{"compound": "Ga2AlPAs2", "space_group": "P3m1", "system": "at 4 GPa", "method": "SevenNet-l3i5 (machine-learned potential)", "atomic volume [A^3/atom]": 21.4}
{"compound": "CaInGe", "space_group": "P3m1", "method": "r2SCAN meta-GGA", "density [g cm⁻³]": 4.853, "⟨dNN⟩ [angstrom]": 2.816, "a-axis length [angstrom]": 4.414, "c [angstrom]": 4.614, "average nearest-neighbor distance at the 12-coordinate Ca site [angstrom]": 3.453}
{"compound": "MgIr₂Sn₂", "space_group": "P3̄m1", "system": "-1.5% biaxial strain in the (11-20) plane", "method": "PET-OMat-S (machine-learned potential)", "atomic volume [A^3/atom]": 19.0}
{"compound": "Hf₃ZrC₂N₂", "space_group": "Pmm2", "method": "DFT (PBEsol)", "dimensionless electron–phonon coupling λel-ph": 0.347, "electron mean free path (EMFP) at 300 K [nm]": 12.00}
{"compound": "LuRuIn₅", "space_group": "P4/mmm", "method": "WC", "atomic volume [A^3/atom]": 22.1}
{"compound": "Ag₂MnSbS₄", "space_group": "I4̄2m", "method": "r2SCAN meta-GGA", "formation energy per atom [eV per atom]": -0.38}
{"compound": "IrAgTe₄", "space_group": "P2/m", "system": "at 1 GPa", "method": "HSE06 hybrid DFT", "D(E) averaged from about 0.2 eV below to about 0.2 eV above EF [states/eV per atom]": 0.204}
{"compound": "LaScIn₂N₄", "space_group": "Cmmm", "method": "rMS-RPBEl", "atomic volume [A^3/atom]": 14.0}
{"compound": "In₄GaSb₅", "space_group": "Imm2", "system": "+2.4% biaxial strain in the (001) plane", "method": "r2SCAN meta-GGA", "remark": "without LO-TO splitting", "ω_max(Γ) [cm-1]": 195}
{"compound": "Al₂B₃P₄As", "space_group": "R3m", "method": "PET-MAD-S 1.6 (machine-learned potential)", "formation energy per atom [eV per atom]": -0.28}
{"compound": "AlLa2Y", "space_group": "I-4m2", "method": "mBEEF", "atomic volume [A^3/atom]": 29.3}
{"compound": "Ti₃TaNb₂Mo₃Al₃", "space_group": "Cmm2", "method": "HSE06 hybrid DFT", "D(E) averaged from about 0.4 eV below to about 0.4 eV above EF [states/eV per atom]": 0.375, "VRH shear modulus G [GPa]": 87.92, "Hill-averaged Young's modulus [GPa]": 224.4, "maximum zone-centre phonon frequency ω_max of the modelled cell [cm-1]": 332.6, "ν_VRH": 0.276, "longitudinal wave speed cL in a polycrystal [km s⁻¹]": 6.171}